Calculated properties

Crystal, System, Theory, Remark, Result
amorphous In-Ga-Zn oxide (In:Ga:Zn = 1:2:1), "Ga atom (neighbours O at 1.84, 1.87 and 1.95 Å; nearest metal Zn at 2.94 Å; 1.9 Å from the defect) with the most spin in its sphere at an O vacancy (charge +1; the missing O was bonded to 3 Ga; nearest metals Ga at 1.8 Å, Ga at 1.9 Å, Ga at 2.1 Å, Zn at 2.7 Å and Ga at 3.6 Å)", HSE06 on r2SCAN geometries, a learned potential made the glass; this form is never the stable one in HSE06, spin-up minus spin-down s-electron count in the atomic PAW sphere 0.143 electrons; p component of the local spin magnetization in the PAW sphere 0.128 electrons; d contribution to the atomic spin moment inside the PAW sphere 0.009 electrons
a-GaZnO (Ga:Zn = 1:2), "Zn atom (neighbours O at 1.93, 1.95, 2.00 and 2.09 Å; nearest metal Zn at 2.91 Å; 2.7 Å from the defect) at interstitial H (charge 0; as H on metal; nearest metals Zn at 1.6 Å, Zn at 1.7 Å, Ga at 2.6 Å, Zn at 2.7 Å and Zn at 2.9 Å)", r²SCAN, a learned potential made the glass; the structure isn't a minimum in HSE06; this form is never the stable one in HSE06, spin-up minus spin-down s-electron count in the atomic PAW sphere -0.003 electrons; p component of the local spin magnetization in the PAW sphere -0.003 electrons; d contribution to the atomic spin moment inside the PAW sphere 0.009 electrons
a-InZnO (In:Zn = 1:5), "O atom (neighbours Zn at 1.98 Å (which has 3 O), Zn at 2.01 Å (4 O), In at 2.11 Å (4 O), Zn at 2.14 Å (5 O); 2.71 Å from the defect) at an O vacancy (charge +1; the missing O was bonded to 1 In and 4 Zn; nearest metals Zn at 2.0 Å, Zn at 2.0 Å, Zn at 2.0 Å, In at 2.5 Å and Zn at 2.7 Å)", HSE06 on r2SCAN geometries, a learned potential made the glass; it may ionize in a larger cell; this form is never the stable one in HSE06, spin-up minus spin-down s-electron count in the atomic PAW sphere 0.003 electrons; p component of the local spin magnetization in the PAW sphere 0.035 electrons
a-InGaO (In:Ga = 1:5), "O atom (neighbours Ga at 1.83 Å (which has 4 O), Ga at 1.86 Å (3 O), In at 2.15 Å (6 O); 2.68 Å from the defect) at an O vacancy (charge +1; the missing O was bonded to 3 Ga; nearest metals Ga at 1.8 Å, Ga at 2.2 Å, Ga at 2.2 Å, Ga at 2.7 Å and Ga at 3.4 Å)", r²SCAN, a learned potential made the glass; this form is never the stable one in HSE06, spin-up minus spin-down s-electron count in the atomic PAW sphere 0.008 electrons; p component of the local spin magnetization in the PAW sphere 0.051 electrons
non-crystalline In–Ga–Zn oxide with [In]:[Ga]:[Zn] = 2:3:1, "In atom (neighbours O at 2.07, 2.10, 2.17, 2.19 and 2.44 Å; nearest metal Ga at 3.13 Å; 2.13 Å from the defect) at an O vacancy (charge +1; the missing O was bonded to 1 In and 2 Ga; nearest metals Ga at 1.8 Å, In at 2.1 Å, Ga at 2.6 Å, Ga at 3.4 Å and Ga at 3.7 Å)", HSE06 on r2SCAN geometries, a learned potential made the glass; this form is never the stable one in HSE06, spin-up minus spin-down s-electron count in the atomic PAW sphere 0.060 electrons; p component of the local spin magnetization in the PAW sphere 0.038 electrons; d contribution to the atomic spin moment inside the PAW sphere 0.009 electrons
non-crystalline In–Ga–Zn oxide with [In]:[Ga]:[Zn] = 2:1:1, "O atom (neighbours Zn at 1.93 Å (which has 4 O), In at 2.13 Å (5 O), In at 2.22 Å (6 O), In at 2.61 Å (5 O); 2.62 Å from the defect) at an O vacancy (charge +1; the missing O was bonded to 2 In and 2 Zn; nearest metals Zn at 1.8 Å, Zn at 1.9 Å, In at 2.0 Å, In at 2.4 Å and Ga at 3.7 Å)", LAK on r2SCAN geometries, a learned potential made the glass; it may ionize in a larger cell; this form is never the stable one in HSE06, spin-up minus spin-down s-electron count in the atomic PAW sphere 0.010 electrons; p component of the local spin magnetization in the PAW sphere 0.060 electrons
non-crystalline In–Ga–Zn oxide with [In]:[Ga]:[Zn] = 3:1:1, "In atom (neighbours O at 2.12, 2.18, 2.19, 2.23, 2.25 and 2.30 Å; nearest metal Zn at 3.10 Å; 4.81 Å from the defect) at an O vacancy (charge +1; the missing O was bonded to 1 In and 3 Zn; nearest metals In at 2.1 Å, Zn at 2.2 Å, Zn at 2.5 Å, Zn at 2.7 Å and Zn at 3.3 Å)", HSE06 on r2SCAN geometries, a learned potential made the glass; it may ionize in a larger cell; this form is never the stable one in HSE06, spin-up minus spin-down s-electron count in the atomic PAW sphere 0.006 electrons; p component of the local spin magnetization in the PAW sphere 0.001 electrons; d contribution to the atomic spin moment inside the PAW sphere 0.000 electrons
a-InGaZnO₄ at a low density of 5.53 g/cm³, "In atom (neighbours O at 2.04, 2.04, 2.07, 2.25 and 2.33 Å; nearest metal In at 3.08 Å; 3.67 Å from the defect) at an O vacancy (charge +1; the missing O was bonded to 2 In and 1 Ga; nearest metals Ga at 1.3 Å, In at 1.9 Å, In at 2.7 Å, Ga at 3.3 Å and Zn at 3.6 Å)", HSE06 on r2SCAN geometries, a learned potential made the glass; this form is never the stable one in HSE06, spin-up minus spin-down s-electron count in the atomic PAW sphere 0.005 electrons; p component of the local spin magnetization in the PAW sphere 0.003 electrons; d contribution to the atomic spin moment inside the PAW sphere 0.001 electrons
a-GaZnO (Ga:Zn = 1:5), "O atom (neighbours Ga at 1.85 Å (which has 4 O), Zn at 1.90 Å (4 O), Zn at 1.92 Å (3 O); 2.45 Å from the defect) at interstitial H (charge 0; as H on metal; nearest metals Zn at 1.6 Å, Zn at 1.7 Å, Zn at 2.6 Å, Zn at 2.7 Å and Ga at 3.3 Å)", HSE06 on r2SCAN geometries, a learned potential made the glass; the structure isn't a minimum in HSE06; this form is never the stable one in HSE06, spin-up minus spin-down s-electron count in the atomic PAW sphere 0.002 electrons; p component of the local spin magnetization in the PAW sphere 0.099 electrons
non-crystalline In–Ga–Zn oxide with [In]:[Ga]:[Zn] = 1:1:4, "O atom (neighbours Zn at 2.00 Å (which has 4 O), Zn at 2.00 Å (4 O), Zn at 2.06 Å (4 O), In at 2.25 Å (5 O); 2.62 Å from the defect) at interstitial H (charge 0; as H on metal; nearest metals Zn at 1.8 Å, Zn at 1.9 Å, Zn at 2.9 Å, Zn at 2.9 Å and Ga at 3.2 Å)", r²SCAN, a learned potential made the glass; this form is never the stable one in HSE06, spin-up minus spin-down s-electron count in the atomic PAW sphere 0.003 electrons; p component of the local spin magnetization in the PAW sphere 0.050 electrons
non-crystalline In–Ga–Zn oxide with [In]:[Ga]:[Zn] = 5:1:6, "Ga atom (neighbours O at 1.85, 1.86 and 1.91 Å; H at 1.58 Å; nearest metal In at 2.99 Å; 1.58 Å from the defect) at an O vacancy holding two H (charge +1; as one H on metal and a hydroxyl; the missing O was bonded to 2 In and 1 Ga; nearest metals Ga at 1.9 Å, In at 2.4 Å, In at 2.5 Å, Zn at 3.2 Å and Zn at 3.7 Å)", LAK on r2SCAN geometries, a learned potential made the glass; this form is never the stable one in HSE06, spin-up minus spin-down s-electron count in the atomic PAW sphere 0.013 electrons; p component of the local spin magnetization in the PAW sphere 0.016 electrons; d contribution to the atomic spin moment inside the PAW sphere 0.002 electrons
non-crystalline In–Ga–Zn oxide with [In]:[Ga]:[Zn] = 1:3:2, "O atom (neighbours Ga at 1.88 Å (which has 4 O), Zn at 2.05 Å (4 O), Zn at 2.10 Å (5 O), Zn at 2.14 Å (5 O); 2.47 Å from the defect) at an O vacancy (charge +1; the missing O was bonded to 3 Ga; nearest metals Ga at 1.7 Å, Ga at 1.7 Å, Zn at 3.1 Å, Ga at 3.3 Å and Zn at 3.3 Å)", r²SCAN, a learned potential made the glass; this form is never the stable one in HSE06, spin-up minus spin-down s-electron count in the atomic PAW sphere 0.005 electrons; p component of the local spin magnetization in the PAW sphere 0.050 electrons
a-GaZnO (Ga:Zn = 5:1), "Ga atom (neighbours O at 1.84, 1.84 and 1.94 Å; nearest metal Ga at 3.01 Å; 1.75 Å from the defect) with the most spin in its sphere at an O vacancy (charge +1; the missing O was bonded to 3 Ga; nearest metals Ga at 1.8 Å, Ga at 1.9 Å, Ga at 2.9 Å, Zn at 3.7 Å and Ga at 3.7 Å)", r²SCAN, a learned potential made the glass; this form is never the stable one in HSE06, spin-up minus spin-down s-electron count in the atomic PAW sphere 0.158 electrons; p component of the local spin magnetization in the PAW sphere 0.126 electrons; d contribution to the atomic spin moment inside the PAW sphere -0.002 electrons
non-crystalline In–Ga–Zn oxide with [In]:[Ga]:[Zn] = 1:1:2, "In atom (neighbours O at 2.09, 2.13, 2.19, 2.20, 2.23 and 2.29 Å; nearest metal Zn at 2.99 Å; 5.05 Å from the defect) at an O vacancy (charge +1; the missing O was bonded to 1 Ga and 2 Zn; nearest metals Ga at 1.9 Å, Zn at 2.1 Å, Zn at 2.5 Å, Zn at 3.2 Å and Ga at 3.3 Å)", r²SCAN, a learned potential made the glass; this form is never the stable one in HSE06, spin-up minus spin-down s-electron count in the atomic PAW sphere 0.003 electrons; p component of the local spin magnetization in the PAW sphere 0.002 electrons; d contribution to the atomic spin moment inside the PAW sphere 0.001 electrons
a-InGaO (In:Ga = 3:1), "In atom (neighbours O at 2.07, 2.16, 2.18, 2.31 and 2.37 Å; nearest metal In at 3.23 Å; 2.38 Å from the defect) at an O vacancy (charge +1; the missing O was bonded to 4 In; nearest metals In at 2.2 Å, In at 2.3 Å, In at 2.3 Å, In at 2.4 Å and In at 3.6 Å)", r²SCAN, a learned potential made the glass; it may ionize in a larger cell; this form is never the stable one in HSE06, spin-up minus spin-down s-electron count in the atomic PAW sphere 0.012 electrons; p component of the local spin magnetization in the PAW sphere 0.007 electrons; d contribution to the atomic spin moment inside the PAW sphere 0.004 electrons
non-crystalline In–Ga–Zn oxide with [In]:[Ga]:[Zn] = 10:1:1, "In atom (neighbours O at 2.08, 2.15, 2.16 and 2.18 Å; nearest metal In at 2.99 Å; 2.9 Å from the defect) with the most spin in its sphere at an O vacancy holding one H (charge 0; as H on metal; the missing O was bonded to 4 In; nearest metals In at 1.9 Å, In at 2.3 Å, Zn at 2.6 Å, In at 2.8 Å and In at 2.9 Å)", HSE06 on r2SCAN geometries, a learned potential made the glass; it may ionize in a larger cell; this form is never the stable one in HSE06, spin-up minus spin-down s-electron count in the atomic PAW sphere 0.105 electrons; p component of the local spin magnetization in the PAW sphere 0.076 electrons; d contribution to the atomic spin moment inside the PAW sphere 0.011 electrons